First-principles data

crystal, space group, method, remark, excess enthalpy over a mechanical mixture of P4/nmm CsAgCl2 and P4/nmm CsLiCl2 [meV per atom]
Cs2LiAgCl4, P4mm, PBE, doubtful: the cell and its end members may not have kept one structure, 3.493